PBEsol+SOC predicts that rhombohedral Fe$_3$Zn$_2$Ge (R$\bar{3}$m) (spins up-up-down) has a mean density of states in a window of roughly ±0.2 eV centred on E$_F$ of 1.280 states/eV per atom, a maximum atom-resolved spin moment of 1.665 μB, a magnitude of the largest atomic orbital magnetic moment of 0.070 μB and an energy relative to the FM-initialized state of 205.0 meV per Fe atom.
optB86b-vdW gives orthorhombic Sc$_2$AsSe (Pmmn) a mean density of states in a window of roughly ±0.2 eV centred on E$_F$ of 0.403 states/eV per atom.
DFT (PBEsol) predicts that orthorhombic PtRhMo$_2$ (Cmmm) (+4.5% shear strain between [100] and [010]) has a mean density of states in a window of roughly ±0.2 eV centred on E$_F$ of 0.759 states/eV per atom, an avg. Fermi velocity v$_F$ of 4.481 10⁵ m/s, an elastic strain energy of 18.96 meV per atom and a shear stress τ of 9.250 GPa.
r2SCAN meta-GGA predicts that tetragonal CoTa (P4/mmm) has a mean density of states in a window of roughly ±0.2 eV centred on E$_F$ of 0.933 states/eV per atom and an avg. Fermi velocity v$_F$ of 4.567 10⁵ m/s.
DFT-LDA gives alpha-MoB2 (P6/mmm) (-0.5% uniaxial strain along [1-100]) a mean density of states in a window of roughly ±0.2 eV centred on E$_F$ of 0.470 states/eV per atom, an avg. Fermi velocity v$_F$ of 6.697 10⁵ m/s, an elastic strain energy of 0.334 meV per atom and a σ$_{uniaxial}$ (tensile > 0) of -2.552 GPa.
vdW-DF3-opt1 predicts that tetragonal AlPbRh$_4$Sc$_2$ (P4/mmm) has a mean density of states in a window of roughly ±0.2 eV centred on E$_F$ of 0.301 states/eV per atom.
HISS predicts that monoclinic Ni$_5$S (C2/m) (remark: doubtful: a missing or small moment may come from starting with too little spin, or none) has a mean density of states in a window of roughly ±0.2 eV centred on E$_F$ of 0.396 states/eV per atom.
r2SCAN+D3(BJ) predicts that monoclinic CuCaO$_2$ (P2$_1$/m) (at 2 GPa) has a mean density of states in a window of roughly ±0.2 eV centred on E$_F$ of 0.228 states/eV per atom.
revTPSS gives orthorhombic SnCdCu$_2$Se$_4$ (Pmm2) a mean density of states in a window of roughly ±0.2 eV centred on E$_F$ of 0.082 states/eV per atom.
r2SCAN meta-GGA predicts that tetragonal Al$_2$Pt (I4/mmm) has a mean density of states in a window of roughly ±0.2 eV centred on E$_F$ of 0.223 states/eV per atom and an avg. Fermi velocity v$_F$ of 9.888 10⁵ m/s.
SOGGA gives hexagonal Cu$_2$Ni$_5$Ru (P$\bar{6}$m2) (at 2.5 GPa) a mean density of states in a window of roughly ±0.2 eV centred on E$_F$ of 1.617 states/eV per atom, a spin polarisation in the vicinity of the Fermi level of -62.64 % and a maximum atom-resolved spin moment of 0.637 μB.
LDA+SOC predicts that cubic Ag$_3$Mn (Pm$\bar{3}$m) (remark: not the ground state) has a mean density of states in a window of roughly ±0.2 eV centred on E$_F$ of 0.831 states/eV per atom, a maximum atom-resolved spin moment of 3.937 μB and a magnitude of the largest atomic orbital magnetic moment of 0.007 μB.
WC predicts that Pd6Si (P4/mmm) (at 2 GPa) has a mean density of states in a window of roughly ±0.2 eV centred on E$_F$ of 0.606 states/eV per atom.
DFT-LDA gives WMoN2 (R-3m) a mean density of states in a window of roughly ±0.2 eV centred on E$_F$ of 0.750 states/eV per atom and an avg. Fermi velocity v$_F$ of 4.974 10⁵ m/s.
r2SCAN meta-GGA gives NdAuIn3 intermetallic (I4mm, #107) (on the lattice of NdCuIn3) a mean density of states in a window of roughly ±0.2 eV centred on E$_F$ of 1.088 states/eV per atom, a spin polarisation in the vicinity of the Fermi level of 70.75 % and a maximum atom-resolved spin moment of 2.957 μB.
HSEsol gives FeNiPt2 (P-1) a mean density of states in a window of roughly ±0.2 eV centred on E$_F$ of 0.311 states/eV per atom, a spin polarisation in the vicinity of the Fermi level of -17.99 % and a maximum atom-resolved spin moment of 3.603 μB.
optB86b-vdW predicts that tetragonal Al$_2$CoRu$_2$ (I4/mmm) has a mean density of states in a window of roughly ±0.2 eV centred on E$_F$ of 0.841 states/eV per atom, a spin polarisation in the vicinity of the Fermi level of -27.31 % and a maximum atom-resolved spin moment of 1.859 μB.
HSE06 hybrid DFT predicts that Zr2Si (I4/mcm) (+1.5% uniaxial strain along [001], other dimensions held) has a mean density of states in a window of roughly ±0.2 eV centred on E$_F$ of 0.291 states/eV per atom.
rev-vdW-DF2 gives HfZr2S3Te3 (Cm) (+1.2% biaxial strain in the (001) plane) a mean density of states in a window of roughly ±0.2 eV centred on E$_F$ of 0.180 states/eV per atom, an elastic strain energy of 2.291 meV per atom and an average in-plane stress (σ$_{xx}$ + σ$_{yy}$)/2 (tensile > 0) of 1.191 GPa.
r2SCAN meta-GGA gives hexagonal Co$_2$B (P6$_3$/mmc) a mean density of states in a window of roughly ±0.2 eV centred on E$_F$ of 0.385 states/eV per atom, a spin polarisation in the vicinity of the Fermi level of 5.05 %, a Hill-averaged shear modulus G$_H$ of 116.8 GPa, a Hill-averaged Young's modulus of 301.2 GPa, an elastic stiffness coefficient c$_{11}$ of 344.0 GPa and an elastic stiffness coefficient c$_{12}$ of 160.0 GPa.
HSE12s gives cubic RuCr$_2$ (Fd$\bar{3}$m) a mean density of states in a window of roughly ±0.2 eV centred on E$_F$ of 0.618 states/eV per atom.
revTPSS predicts that rhombohedral CuGeAsSe (R3m) has a mean density of states in a window of roughly ±0.2 eV centred on E$_F$ of 0.158 states/eV per atom and an avg. Fermi velocity v$_F$ of 4.151 10⁵ m/s.
r2SCAN+SOC predicts that trigonal Al$_2$NiCo$_2$Ru (P3m1) (at 7.5 GPa) has a mean density of states in a window of roughly ±0.2 eV centred on E$_F$ of 0.552 states/eV per atom, a maximum atom-resolved spin moment of 1.134 μB and a magnitude of the largest atomic orbital magnetic moment of 0.056 μB.
DFT (PBEsol) gives Cr6SnPb (Pm-3) (on the lattice of Mo6SnPb) (remark: doubtful: a control may not isolate what it is meant to, or may not be quite as described) a mean density of states in a window of roughly ±0.2 eV centred on E$_F$ of 0.984 states/eV per atom.
r2SCAN+D3(BJ) predicts that tetragonal NbTiS (P4/nmm) has a mean density of states in a window of roughly ±0.2 eV centred on E$_F$ of 0.539 states/eV per atom.
r2SCAN meta-GGA gives tetragonal InAlPt (P4/nmm) (+2.25% uniaxial strain along [100], other dimensions held) a mean density of states in a window of roughly ±0.2 eV centred on E$_F$ of 0.377 states/eV per atom, an elastic strain energy of 5.407 meV per atom and a σ$_{uniaxial}$ (tensile > 0) of 3.784 GPa.
r2SCAN meta-GGA gives trigonal Ni$_2$Rh$_7$ (P$\bar{3}$1m) a mean density of states in a window of roughly ±0.2 eV centred on E$_F$ of 1.302 states/eV per atom, a spin polarisation in the vicinity of the Fermi level of 5.41 %, a Hill-averaged shear modulus G$_H$ of 134.2 GPa, a Hill-averaged Young's modulus of 341.4 GPa, an elastic stiffness coefficient c$_{11}$ of 471.2 GPa and an elastic stiffness coefficient c$_{12}$ of 164.9 GPa.
r2SCAN meta-GGA gives Ba3As2Si2 (Immm) a mean density of states in a window of roughly ±0.2 eV centred on E$_F$ of 0.507 states/eV per atom.
DFT-LDA gives nickeline (NiAs) (P63/mmc) (+1.5% biaxial strain in the (10-10) plane) a mean density of states in a window of roughly ±0.2 eV centred on E$_F$ of 0.564 states/eV per atom, an avg. Fermi velocity v$_F$ of 5.447 10⁵ m/s, an elastic strain energy of 3.644 meV per atom and an average in-plane stress (σ$_{xx}$ + σ$_{yy}$)/2 (tensile > 0) of 2.800 GPa.
OFR2 predicts that Au3InBi (P3m1) (+1% biaxial strain in the (0001) plane) has a mean density of states in a window of roughly ±0.2 eV centred on E$_F$ of 0.335 states/eV per atom and an average in-plane stress (σ$_{xx}$ + σ$_{yy}$)/2 (tensile > 0) of 1.103 GPa.
DFT (PBEsol) predicts that tetragonal Cd$_2$Zn$_4$Ru (I4/mmm) has a mean density of states in a window of roughly ±0.2 eV centred on E$_F$ of 0.410 states/eV per atom, a Hill-averaged shear modulus G$_H$ of 47.90 GPa, a Hill-averaged Young's modulus of 125.2 GPa, an elastic stiffness coefficient c$_{11}$ of 196.8 GPa, an elastic stiffness coefficient c$_{12}$ of 42.14 GPa and an elastic stiffness coefficient c$_{13}$ of 87.73 GPa.
DFT (PBEsol) predicts that orthorhombic Co$_2$Fe$_2$Mn$_3$ (Fmmm) has a mean density of states in a window of roughly ±0.2 eV centred on E$_F$ of 1.599 states/eV per atom, a spin polarisation in the vicinity of the Fermi level of 9.25 % and a maximum atom-resolved spin moment of 2.248 μB.